DFT results

At the r2SCAN-D4//ωB97X-D3(BJ) level, Br⁺ fragment ion production via e⁻ + PHBr2 → PHBr + Br⁺ + 2e⁻ in the gas phase (remark: not checked against measurements) shows a thermochemical threshold energy at 0 K of 14.48 eV.
At the B2GP-PLYP-D3(BJ)//ωB97X-D3(BJ) level, the gas-phase ion-pair formation e⁻ + GaMe(nPr) → GaMe⁺ + nPr⁻ + e⁻ (remark: not checked against measurements) shows a thermochemical threshold energy at 0 K of 9.12 eV.
According to PBE0-D3(BJ)//ωB97X-D3(BJ), the gas-phase dissociative electron attachment e⁻ + ZnEt(SH) → Zn(SH)⁻ + C2H5 (remark: not checked against measurements) has a thermochemical threshold energy at 0 K of 1.07 eV.
At the ωB97M-V//ωB97X-D3(BJ) level, Br⁻ formation from gaseous CrOBr by electron-induced ion-pair dissociation, leaving CrO⁺ (remark: not checked against measurements) shows a thermochemical threshold energy at 0 K of 8.43 eV.
According to PBE0-D3(BJ)//ωB97X-D3(BJ), the gas-phase dissociative electron attachment e⁻ + AsH2(SMe) → AsH(SMe) + H⁻ (remark: not checked against measurements) has a thermochemical threshold energy at 0 K of 2.15 eV.
At the ωB97M-V//ωB97X-D3(BJ) level, H⁻ formation from gaseous SnH3(NiPr2) by electron-induced ion-pair dissociation, leaving SnH2(NiPr2)⁺ (remark: not checked against measurements) shows a thermochemical threshold energy at 0 K of 8.62 eV.
According to r2SCAN-D4//ωB97X-D3(BJ), H⁻ formation from gaseous SbHF by electron-induced ion-pair dissociation, leaving SbF⁺ (remark: not checked against measurements) has a thermochemical threshold energy at 0 K of 10.59 eV.
At the PBE0-D3(BJ)//ωB97X-D3(BJ) level, the capture of a free electron by vapor-phase AlH2(AsH3) with dissociation to AlH2⁻ + AsH3 (remark: not checked against measurements) shows a thermochemical threshold energy at 0 K of -0.47 eV.
At the r2SCAN-D4//ωB97X-D3(BJ) level, the gas-phase dissociative ionization e⁻ + TeH(NMe2) → Te(NMe2) + H⁺ + 2 e⁻ (remark: not checked against measurements) shows a thermochemical threshold energy at 0 K of 16.01 eV.
At the B2GP-PLYP-D3(BJ)//ωB97X-D3(BJ) level, the gas-phase dissociative ionization e⁻ + SiMe3Br → SiMe3 + Br⁺ + 2 e⁻ (remark: not checked against measurements) shows a thermochemical threshold energy at 0 K of 15.96 eV.
According to CCSD(T)//ωB97X-D3(BJ), the gas-phase dissociative electron attachment e⁻ + SbH2(NEtMe) → SbH(NEtMe)⁻ + H (remark: not checked against measurements) has a thermochemical threshold energy at 0 K of 1.45 eV.
According to CCSD(T)//ωB97X-D3(BJ), the gas-phase dissociative electron attachment e⁻ + Si(NMe2)(OEt) → Si(NMe2) + OEt⁻ (remark: not checked against measurements) has a thermochemical threshold energy at 0 K of 2.96 eV.
According to r2SCAN-D4//ωB97X-D3(BJ), dissociative ionization of gas-phase WCl2Br3 by electron impact to give WCl2Br2⁺ + Br + 2e⁻ (remark: not checked against measurements) has a thermochemical threshold energy at 0 K of 10.04 eV.
At the CCSD(T)//ωB97X-D3(BJ) level, dissociative ionization of gas-phase HfHCl2 by electron impact to give HfHCl⁺ + Cl + 2e⁻ (remark: not checked against measurements) shows a thermochemical threshold energy at 0 K of 12.58 eV.
At the ωB97M-V//ωB97X-D3(BJ) level, the gas-phase ion-pair formation e⁻ + TiCl(OEt) → TiCl⁻ + OEt⁺ (rearranged) + e⁻ (remark: not checked against measurements) shows a thermochemical threshold energy at 0 K of 9.84 eV.
At the ωB97M-V//ωB97X-D3(BJ) level, the gas-phase dissociative electron attachment e⁻ + MoO2(NMe2) → MoO(NMe2) + O⁻ (remark: not checked against measurements) shows a thermochemical threshold energy at 0 K of 5.04 eV.
According to CCSD(T)//ωB97X-D3(BJ), the gas-phase electron-impact dissociative ionization Fe(PF3) + e⁻ → PF3⁺ + Fe + 2e⁻ (remark: not checked against measurements; a ground state's spin is unsure) has a thermochemical threshold energy at 0 K of 11.18 eV.
At the ωB97M-V//ωB97X-D3(BJ) level, dissociative electron capture by gaseous CoOBr2 to give CoBr2⁻ and atomic oxygen (remark: not checked against measurements; unsure, as CCSD(T) disagrees) shows a thermochemical threshold energy at 0 K of -1.30 eV.
At the B2GP-PLYP-D3(BJ)//ωB97X-D3(BJ) level, O⁺ fragment ion production via e⁻ + CoOF → CoF + O⁺ + 2e⁻ in the gas phase (remark: not checked against measurements; a ground state's spin is unsure) shows a thermochemical threshold energy at 0 K of 18.43 eV.
According to ωB97M-V//ωB97X-D3(BJ), the gas-phase ion-pair formation e⁻ + CuCp → Cu⁺ + Cp⁻ + e⁻ (remark: not checked against measurements) has a thermochemical threshold energy at 0 K of 8.29 eV.
According to B2GP-PLYP-D3(BJ)//ωB97X-D3(BJ), the gas-phase dissociative electron attachment e⁻ + TeCl(OMe) → Te(OMe)⁻ + Cl (remark: not checked against measurements) has a thermochemical threshold energy at 0 K of 0.86 eV.
At the ωB97M-V//ωB97X-D3(BJ) level, the gas-phase dissociative ionization e⁻ + HfBr(NMe2) → HfBr⁺ + NMe2 + 2 e⁻ (remark: not checked against measurements; the spin-orbit correction may lower a closed shell slightly too much; spin-contaminated) shows a thermochemical threshold energy at 0 K of 10.99 eV.
According to PBE0-D3(BJ)//ωB97X-D3(BJ), the production of NH2⁻ plus RuF2 by dissociative attachment of a free electron to vapor-phase RuF2(NH2) (remark: not checked against measurements; a ground state's spin is unsure) has a thermochemical threshold energy at 0 K of 1.53 eV.
At the B2GP-PLYP-D3(BJ)//ωB97X-D3(BJ) level, Br⁻ formation from gaseous GeBrI2 by electron-induced ion-pair dissociation, leaving GeI2⁺ (remark: not checked against measurements) shows a thermochemical threshold energy at 0 K of 7.31 eV.
At the B2GP-PLYP-D3(BJ)//ωB97X-D3(BJ) level, F⁺ fragment ion production via e⁻ + IrF5 → IrF4 + F⁺ + 2e⁻ in the gas phase (remark: not checked against measurements; includes a large, rough spin-orbit shift) shows a thermochemical threshold energy at 0 K of 19.29 eV.
According to r2SCAN-D4//ωB97X-D3(BJ), OH⁻ formation via Co atom loss upon electron attachment to gas-phase Co(OH) (remark: not checked against measurements) has a thermochemical threshold energy at 0 K of 1.97 eV.
According to r2SCAN-D4//ωB97X-D3(BJ), the gas-phase ion-pair formation e⁻ + BMe2(iPr) → BMe(iPr)⁺ + CH3⁻ + e⁻ (remark: not checked against measurements) has a thermochemical threshold energy at 0 K of 10.14 eV.
According to PBE0-D3(BJ)//ωB97X-D3(BJ), the gas-phase dissociative ionization e⁻ + TaF5(C2H4) → TaF4(C2H4) + F⁺ + 2 e⁻ (remark: not checked against measurements) has a thermochemical threshold energy at 0 K of 22.85 eV.
According to CCSD(T)//ωB97X-D3(BJ), the gas-phase dissociative ionization e⁻ + SiHClI2 → SiHI2⁺ + Cl + 2 e⁻ (remark: not checked against measurements) has a thermochemical threshold energy at 0 K of 11.78 eV.
At the ωB97M-V//ωB97X-D3(BJ) level, the gas-phase dissociative ionization e⁻ + ZrMeCl → ZrMe + Cl⁺ + 2 e⁻ (remark: not checked against measurements; a ground state's spin is unsure) shows a thermochemical threshold energy at 0 K of 18.14 eV.
At the B2GP-PLYP-D3(BJ)//ωB97X-D3(BJ) level, the gas-phase dissociative ionization e⁻ + Zr(NH2)3(NMe2) → Zr(NH2)3⁺ + NMe2 + 2 e⁻ (remark: not checked against measurements) shows a thermochemical threshold energy at 0 K of 9.57 eV.
At the B2GP-PLYP-D3(BJ)//ωB97X-D3(BJ) level, the gas-phase dissociative electron attachment e⁻ + Bi(NMe2) → Bi + NMe2⁻ (remark: not checked against measurements; a ground state's spin is unsure) shows a thermochemical threshold energy at 0 K of 1.15 eV.